Simulation summary

With RPBE, we obtain for a freestanding sheet of MoSeTe (+4.5% equibiaxial in-plane strain) an E_vac − E_F of 4.77 eV.

Calculations on a sheet of ReSSe with GGA-PBEsol yield an E_vac − E_F of 4.28 eV.